Zn2CdSTe2 (No. 21), neutral antisite Te on the Cd sublattice, 24-atom supercell by r²SCAN -> average outward movement of the atoms coordinating the defect site 0.158 Å, maximum host-atom displacement Δr_max 0.263 Å
CrTa5 (No. 65), neutral vacancy on the Ta sublattice (site 3 of 3), 24-atom supercell by r²SCAN -> average outward movement of the atoms coordinating the defect site -0.027 Å, maximum host-atom displacement Δr_max 0.127 Å
MoTa3 (No. 2), neutral antisite Ta on the Mo sublattice, 32-atom supercell by r²SCAN -> average outward movement of the atoms coordinating the defect site 0.038 Å, maximum host-atom displacement Δr_max 0.047 Å
CuAgRuO4 (No. 74), neutral vacancy on the Ag sublattice, 28-atom supercell by r²SCAN -> average outward movement of the atoms coordinating the defect site -0.013 Å, maximum host-atom displacement Δr_max 0.061 Å
AlCu3Te4 (No. 121), neutral vacancy on the Cu sublattice (site 1 of 2), 32-atom supercell by r²SCAN -> average outward movement of the atoms coordinating the defect site -0.093 Å, maximum host-atom displacement Δr_max 0.094 Å
CrNbCN (P4/mmm), neutral Cr-on-Nb antisite, 32-atom cell by GGA-PBEsol -> average outward movement of the atoms coordinating the defect site -0.056 Å, maximum host-atom displacement Δr_max 0.061 Å
Y4C2Te (No. 11), neutral vacancy on the Te sublattice, 28-atom supercell by r²SCAN -> average outward movement of the atoms coordinating the defect site -0.046 Å, maximum host-atom displacement Δr_max 0.138 Å
HfTiO4 (hafnium titanate) (No. 4), neutral antisite Hf on the Ti sublattice, 24-atom supercell by r²SCAN -> average outward movement of the atoms coordinating the defect site 0.055 Å, maximum host-atom displacement Δr_max 0.141 Å
Pb7SSe4Te2 (No. 12), neutral vacancy on the Pb sublattice (site 3 of 4), 42-atom supercell by r²SCAN -> average outward movement of the atoms coordinating the defect site 0.034 Å, maximum host-atom displacement Δr_max 0.165 Å
RbK2Cu3As2 (R-3m), neutral K vacancy, 32-atom cell by r²SCAN -> average outward movement of the atoms coordinating the defect site -0.075 Å, maximum host-atom displacement Δr_max 0.408 Å
Pb2CdTe3 (Immm), neutral Cd vacancy, 30-atom cell by r²SCAN -> average outward movement of the atoms coordinating the defect site 0.153 Å, maximum host-atom displacement Δr_max 0.359 Å
Ni6BSi2 (No. 157), neutral antisite Ni on the Si sublattice, 27-atom supercell by r²SCAN -> average outward movement of the atoms coordinating the defect site 0.077 Å, maximum host-atom displacement Δr_max 0.337 Å